reaction Ru(CH2CHCHCH2)(PhEt)* → Ru(CH2CHCHCH2)* + PhEt* on Ru(0001) precovered with 3.8 NH per nm², 1.59 nm² cell, PhEt: ethylbenzene / RPBE//rev-vdW-DF2 (remark: the reactant is unbound in this method, so this means little; the top lies below the separated reactants or products) / activation energy (E<sub>a</sub>) relative to the adsorbed reactant state: -0.05 eV
gaseous Se(OMe)2, name: dimethoxoselenium / CCSD(T)//ωB97X-D3(BJ) (remark: not checked against measurements) / ionisation energy (vertical): 8.70 eV / IP_ad: 8.27 eV / electron affinity (adiabatic): 0.71 eV / anion vertical detachment energy: 2.63 eV